Simulation summary

According to r2SCAN, Si: silicon with 5 H added, structure dc1624 has an energy referenced to the starting point of -1.35 eV.